Q: What does DFT (r2SCAN) give for monoclinic HfNbCrN$_3$ [C2/c]?
A: The density of states within about 0.4 eV of the Fermi level is 0.365 states/eV per atom, the spin polarisation near the Fermi level is 30.32 %, the largest spin moment on one atom is 2.651 μB and the energy relative to the Imm2 order is -9.761 meV/atom.

Q: What does CHGNet 0.3.0 (machine-learned potential) give for rhombohedral BaCoNi$_3$O$_8$ [R-3m]?
A: The bulk modulus is 71 GPa.

Task: estimate the MACE-MPA-0 (machine-learned potential) result for orthorhombic V$_3$Re$_4$Si [Pmmm].
Answer: shear modulus (Hill average) 119.2 GPa, Young's modulus (Hill average) 318.1 GPa, Poisson's ratio (Hill average) 0.334, longitudinal speed of sound in a polycrystal 5.852 km/s, transverse speed of sound in a polycrystal 2.922 km/s and elastic Debye temperature 407.3 K

Task: estimate the AM05 result for tetragonal Fe$_5$Sn [P4/mmm].
Answer: magnetic moment 2.02 μB/atom

Task: estimate the evGW0@r2SCAN result for Ag₂ZnGeS₂Se₂ [Fmm2, No. 42].
Answer: calculated smallest direct gap 1.075 eV

Task: estimate the hybrid DFT (HSE06) result for tetragonal Li$_5$PTe [P4/mmm].
Answer: calculated smallest direct gap 2.397 eV

Q: What does TASK give for MgCd2Te3 [C2]?
A: The electron effective mass is 0.14 m_e.

Q: What does MACE-MPA-0 (machine-learned potential) give for monoclinic Pt$_2$SnGeSe$_2$ [P2$_1$] (-3% biaxial strain in the (001) plane)?
A: The energy relative to the unstrained cell is 24.68 meV/atom and the mean in-plane stress, positive in tension is -6.883 GPa.